First-principles data

## BaSr2O3 in #164
HSE06 with spin-orbit coupling results
linear spin-splitting coefficient at the conduction band minimum (HSE06): 0.00 eV Å
Rashba-like share of the spin pattern at the bottom of the conduction band (HSE06 hybrid functional): 0.00 %
valley splitting Δv of the valence band edge at the HSE06 level: 0.000 meV
HSE06+SOC band gap indirectness (E_dir − Eg): 0.00 eV